Calculated properties

Q: What does DFT (r2SCAN) give for nitrogen at the Σ13 (510)[001] symmetric tilt boundary of body-centered cubic Mo (most stable interstitial site, one solute atom per 0.76 nm²) (remark: this method missed its lab check)?
A: The solute segregation energy, referenced to an interstitial site in bulk Mo (negative values favour segregation) is -1.93 eV.